Computed values

GGA-PBEsol gives ZrTaC2 (space group P-6m2) (on the lattice of ZrWC2) a ρ0λ within the basal plane of 10.21 10⁻¹⁶ Ω m² and a bulk resistivity × MFP, c direction of 7.949 10⁻¹⁶ Ω m².

GGA-PBEsol predicts that hcp barium metal (space group P6_3/mmc, No. 194) has a N(E) within ~0.4 eV of EF of 1.681 states/eV per atom, a ħω_p (directional average) of 2.520 eV, an ab-plane unscreened plasma frequency of 2.564 eV, a Drude plasma frequency for light polarized along c of 2.429 eV, a (ρλ)_avg over directions of 26.30 10⁻¹⁶ Ω m² and a ρ0λ within the basal plane of 25.78 10⁻¹⁶ Ω m².

r2SCAN meta-GGA gives RuRhAgCu (space group F-43m) a net magnetization of 0.8 μB per atom.

PET-OMat-S (machine-learned potential) predicts that rock-salt niobium(IV) carbide (space group Fm-3m, No. 225) (+1.6% (111) biaxial strain, out-of-plane dimension fixed) has a minimum optical phonon frequency ω_min at the Γ point (imaginary modes negative) of 450.9 cm-1.